silicon monovacancy near the interface of Al₂O₃ with the (001) face of silicon, 8.6 Å into the Si from interface 2, the lower (001) face of Si against Al2O3, at a site bonded to 4 Si; r2SCAN meta-GGA (remark: one site in one model; one charge is only metastable; a nearby site is lower; a lower state of another sort isn't counted; the same calculation in HSE06 missed its lab check); thermodynamic charge-state transition energy (+2/+1) from the top of the silicon valence band -0.40 eV
an O vacancy with added N near the interface of amorphous Al2O3 on amorphous In3GaZn2O8, 0.4 Å into the amorphous Al2O3 from interface 2; HISS (remark: one site in one model; a nearby site is lower; a lower state of another sort isn't counted; includes a wider rearrangement of the stack; a lower structure may be missing; an unsure charge correction; not checked against measurements); N binding energy with EF at the valence band edge of a-In₃GaZn₂O₈ (free-atom reference, positive = bound) 8.19 eV
transition state of the gas-phase ligand exchange Mo(N(CH3)2)4 + AlH3 → MoH(N(CH3)2)3 + AlH2(N(CH3)2), step 1 of 2 on the singlet surface; ωB97X-D3(BJ); r_Mo–N (bond cleaved in the reaction) 1.93 Å; molybdenum-nitrogen bond order from Mayer analysis for the bond that the reaction breaks 0.95; r_Al–H (bond cleaved in the reaction) 1.58 Å; aluminum-hydrogen bond order from Mayer analysis for the bond that the reaction breaks 0.93; Mo–H distance (bond formed in the reaction) 4.25 Å; Mayer bond order (MBO) of the Mo–H bond created during the reaction 0.00
a-Na₂Si₂O₅, reaction Si-O + HF → Si-F + H-O of one molecule with one Si-O bond, for one 1.57 Å Si–O bond chosen for a low-energy transition state, attacked Si bonded to 4 O, leaving O bonded to 1 Si and 3 Na at 99°, 101° and 116° to that bond; PBE0-D3(BJ) on r2SCAN+rVV10 geometries (remark: a learned potential made the glass); calculated zone-center band gap of the bare supercell before adding the molecule 6.20 eV
amorphous In-Ga-Zn oxide (In:Ga:Zn = 2:1:2), O atom (bonded to 1 In, 1 Ga and 2 Zn; to 1 In and 2 Zn without the defect; 3.12 Å from the defect) at interstitial H (charge +1; as a hydroxyl; nearest metals Zn at 2.5 Å, Zn at 2.6 Å, In at 2.8 Å, In at 2.8 Å and In at 3.2 Å); r2SCAN meta-GGA (remark: not checked against measurements; a learned potential made the glass; includes a lasting rearrangement of the glass; without the cell's charged background, about 0.2 eV higher per unit of positive charge; with the core hole its sign may differ); O 1s binding energy shift without final-state effects, relative to the O average in the defect-free film 0.15 eV; O 1s binding energy shift in the initial-state approximation, relative to the same atom without the defect 0.63 eV
F₂ adsorbed on chlorinated rutile TiO₂(110) with 2.6 terminal and 2.6 bridging Cl per nm², 0.87 intact molecules per nm²; rev-vdW-DF2//r2SCAN+rVV10 (remark: not checked against measurements; depends on the slab's thickness; at best metastable, as a reacted form is lower in r2SCAN+rVV10); adsorption energy, defined as E(adsorbate/surface) − E(surface) − E(free adsorbate) -0.27 eV
amorphous ternary oxide containing indium and zinc in a mole ratio of 1 to 3, O atom (bonded to 1 In and 3 Zn at 1.93 to 2.19 Å), pristine structure from quench run 6; HSE06 on r2SCAN geometries (remark: such values missed their lab check; a learned potential made the glass); oxygen-17 quadrupolar coupling C_Q 3.02 MHz
vanadium aluminum carbide (P6₃/mmc, #194), Ga substituting for C (Ga_{C}); r2SCAN meta-GGA (remark: not checked against measurements); dissolution energy of Ga with bulk Ga and diamond as reference states 5.52 eV
amorphous ternary oxide containing gallium and zinc in a mole ratio of 5 to 1, Ga atom (bonded to 4 O; to 5 O without the defect; 2.86 Å from the defect) at an O vacancy with one H 3.9 Å away (charge -1; as H on metal; the missing O was bonded to 2 Ga and 2 Zn; the metals nearest to the vacant site are Ga at 1.4 Å, Ga at 1.7 Å, Ga at 2.1 Å, Ga at 3.0 Å and Ga at 3.6 Å); HSE06 on r2SCAN geometries (remark: such values missed their lab check; a learned potential made the glass; metals trap two of the electrons); gallium-71 quadrupolar coupling C_Q 21.5 MHz
bare β-Si3N4(0001), surface Si atom (bonded to 3 N, and to Mo of the adsorbate; 0.1 Å below the adsorbate-free surface's top heavy atom) beside intact adsorbed Mo(CO)6, coverage 0.67 per nm²; r2SCAN+rVV10 (remark: the surface is metastable, as it has a lower form; at best metastable, as a reacted form is lower); shortest Si–N bond 1.76 Å; largest bond length d(Si–N) 1.79 Å; d(Si–Mo_ads) 2.56 Å
free-standing SnO₂ in the rutile structure (P42/mnm, (110) slab, thickness = 2 cation layers), clean slab; r2SCAN+rVV10 (remark: not checked against measurements); layer-resolved ECoN averaged over both slab faces, cation layer 1 from the surface 5.3
acetic acid adsorbed on hydroxylated monoclinic ZrO2(001), with 7.5 bridging OH per nm², coverage 0.93 per nm², reacted: split into C2H3O2 (on Zr) and H (on O), 1 O-H bond opened; ωB97M-V//r2SCAN+rVV10 (remark: not checked against measurements; other products may be lower); reactive adsorption energy relative to the gas-phase molecule (negative = exothermic) -1.61 eV